We ran r2SCAN+U on MgCoO3 (001) (#2) (on: cation) and found that its Ead of H2O on a metal(loid) cation is -1.16 eV, its Ead of NH3 on a metal(loid) cation is -1.34 eV and its E_ads(H2O) − E_ads(NH3) on a metal or metalloid ion is 0.17 eV.

When the (110) surface of ZrTi3O8 (C2/c) (on: cation) is calculated with r2SCAN, the Ead of H2O on a metal(loid) cation is -0.92 eV, the Ead of NH3 on a metal(loid) cation is -1.19 eV and the E_ads(H2O) − E_ads(NH3) on a metal or metalloid ion is 0.27 eV.

We ran r2SCAN+U on V5O12 (001) (#2) and found that its Ead of H2O on a metal(loid) cation is -0.53 eV, its Ead of NH3 on a metal(loid) cation is -0.69 eV and its E_ads(H2O) − E_ads(NH3) on a metal or metalloid ion is 0.16 eV.

When CaVO2 (10-14) (#166) (on: cation) is calculated with r2SCAN+U (remark: with the H2O split), the Ead of H2O on a metal(loid) cation is -1.04 eV and the E_ads(CO) − E_ads(H2O) on a metal or metalloid ion is -0.12 eV.